PBE predicts that Sb_S (next to 2 Mo and 1 Re) in MoReS2Te2 [No. 44] (doped with 25% antimony) has a D(E) averaged from about 0.4 eV below to about 0.4 eV above EF of 0.510 states/eV per atom.

rSCAN predicts that Mo2WFe3Ge2 (molybdenum tungsten iron germanide) [No. 25] has a D(E) averaged from about 0.4 eV below to about 0.4 eV above EF of 0.617 states/eV per atom, a spin polarisation near the Fermi level of -5.50 % and a maximum spin magnetic moment on a single atom of 2.740 Bohr magnetons.

PBEsol predicts that intermetallic Zn2Al5 [No. 12] has a D(E) averaged from about 0.4 eV below to about 0.4 eV above EF of 0.376 states/eV per atom.

SCAN predicts that neutral Cu_i in intermetallic MgSnBi2 [No. 160] (28-site supercell) has a D(E) averaged from about 0.4 eV below to about 0.4 eV above EF of 0.230 states/eV per atom.

PBE predicts that Pd3PtGe2Si2 [Pm] has a D(E) averaged from about 0.4 eV below to about 0.4 eV above EF of 0.292 states/eV per atom and a ΔE_mix vs. Pmc21 Pt2GeSi and Pmc21 Pd2GeSi of -11.12 meV per atom.

TPSS predicts that Pb2HfNbO6 (lead hafnium niobium oxide) [No. 123] (remark: doubtful) has a D(E) averaged from about 0.4 eV below to about 0.4 eV above EF of 0.293 states/eV per atom.

r2SCAN gives neutral V_Zn in intermetallic Ti2ZnSn [No. 47] (32-site supercell) a D(E) averaged from about 0.4 eV below to about 0.4 eV above EF of 0.727 states/eV per atom.

r2SCAN+rVV10 predicts that Bi substituting for Ti in TiMoS3Se [P3m1] (1 in 4) has a D(E) averaged from about 0.4 eV below to about 0.4 eV above EF of 0.260 states/eV per atom.

PBE gives B2 SiCo (remark: doubtful) a D(E) averaged from about 0.4 eV below to about 0.4 eV above EF of 0.631 states/eV per atom and a spin polarisation near the Fermi level of -39.04 %.

PBE predicts that Ti4CN [C2/m] has a D(E) averaged from about 0.4 eV below to about 0.4 eV above EF of 0.608 states/eV per atom.

r2SCAN+rVV10 gives intermetallic Au4In7Bi [No. 38] a D(E) averaged from about 0.4 eV below to about 0.4 eV above EF of 0.329 states/eV per atom.

PBEsol predicts that ZrTa3C4 [Pm-3m] (remark: doubtful) has a D(E) averaged from about 0.4 eV below to about 0.4 eV above EF of 0.317 states/eV per atom.

PBEsol gives Hf2Ti2NbN5 (hafnium titanium niobium nitride) [No. 160] a D(E) averaged from about 0.4 eV below to about 0.4 eV above EF of 0.385 states/eV per atom.

LDA predicts that 1T-titanium disulphide (biaxially strained by +1.5% in the (0001) plane) (remark: doubtful) has a D(E) averaged from about 0.4 eV below to about 0.4 eV above EF of 0.233 states/eV per atom.

PBE predicts that a neutral Al vacancy (site 1 of 2) in Ni3Al4 [P-1] (35-atom cell) has a D(E) averaged from about 0.4 eV below to about 0.4 eV above EF of 0.524 states/eV per atom.

PBEsol predicts that In4B2P3As3 [No. 8] has a D(E) averaged from about 0.4 eV below to about 0.4 eV above EF of 0.053 states/eV per atom.

PBE+D3(BJ) gives neutral V_Te in TaWS3Te [No. 156] (24-site supercell) a D(E) averaged from about 0.4 eV below to about 0.4 eV above EF of 0.414 states/eV per atom.

PBE gives corundum-type dititanium trioxide (remark: doubtful) a D(E) averaged from about 0.4 eV below to about 0.4 eV above EF of 0.472 states/eV per atom.

vdW-DF2 predicts that HfTiN2 (hafnium titanium nitride) [No. 156] has a D(E) averaged from about 0.4 eV below to about 0.4 eV above EF of 0.362 states/eV per atom.

PBE gives Rb_Ba in intermetallic BaAl4 [No. 71] (20% Rb doping, -3% biaxial strain in the (100) plane) a D(E) averaged from about 0.4 eV below to about 0.4 eV above EF of 0.291 states/eV per atom.

GFN1-xTB (tight binding) predicts that neutral V_C (site 3 of 3) in carborundum (SiC) [No. 44] (30-site supercell) has a D(E) averaged from about 0.4 eV below to about 0.4 eV above EF of 0.101 states/eV per atom.

r2SCAN predicts that niobium(III) nitride (NbN) [No. 225] has a D(E) averaged from about 0.4 eV below to about 0.4 eV above EF of 0.442 states/eV per atom.

vdW-DF-C09 gives Sc substituting for Zr (site 1 of 2) in Zr2TaNbN4 [Pmm2] (12.5% Sc) a D(E) averaged from about 0.4 eV below to about 0.4 eV above EF of 0.346 states/eV per atom.

r2SCAN gives Ga_Si in La2FeCoSi2 (lanthanum iron cobalt silicide) [No. 115] (substitution level 1/8) a D(E) averaged from about 0.4 eV below to about 0.4 eV above EF of 0.567 states/eV per atom.

r2SCAN predicts that Cd substituting for In in InGaScSb3 [I4mm] (1 in 5) has a D(E) averaged from about 0.4 eV below to about 0.4 eV above EF of 0.425 states/eV per atom.

r2SCAN predicts that Bi_Nb in TaNb2N3 (tantalum niobium nitride) [No. 187] (+1.5% (0001) epitaxial strain, dopant fraction 1/8) has a D(E) averaged from about 0.4 eV below to about 0.4 eV above EF of 0.179 states/eV per atom.

PBE predicts that neutral Se_Sn in silver tin diselenide (AgSnSe2) [No. 166] (28-site supercell) has a D(E) averaged from about 0.4 eV below to about 0.4 eV above EF of 0.292 states/eV per atom.

PBEsol gives neutral V_Ga (site 1 of 4) in Ga4AlN4P [No. 160] (30-site supercell) a D(E) averaged from about 0.4 eV below to about 0.4 eV above EF of 0.074 states/eV per atom.

PBE+D3(BJ) predicts that neutral v_V (site 2 of 2) in W2V2S5Te3 [No. 8] (24-site supercell) has a D(E) averaged from about 0.4 eV below to about 0.4 eV above EF of 0.517 states/eV per atom.

GFN1-xTB (tight binding) predicts that B substituting for C (site 1 of 3) in Si2CGe [Cm] (16.7% B) has a D(E) averaged from about 0.4 eV below to about 0.4 eV above EF of 0.116 states/eV per atom.

LDA predicts that hcp Al [P63/mmc] has a D(E) averaged from about 0.4 eV below to about 0.4 eV above EF of 0.396 states/eV per atom.

PBEsol predicts that Pd_Ru (site 4 of 5) in intermetallic Ru9Rh [No. 187] (doped with 2.78% palladium) has a D(E) averaged from about 0.4 eV below to about 0.4 eV above EF of 0.884 states/eV per atom.